Calculated properties

[HSE06 hybrid DFT] Ga dangling bond back-bonded to three N atoms near the interface of SiO2 on the polar faces of GaN, 0.7 Å into the GaN from interface 1, the Ga face, (0001), of GaN against SiO2, total charge 0, reaction: among the atoms of Ga-H + NH3, a step that breaks Ga-H and N-H and forms Ga-N and H-H (remark: one path at one site in one model; a more direct path may be much lower; not checked against measurements): ETS − [E(neutral passivated site) + E(NH3, gas)] = 0.29 eV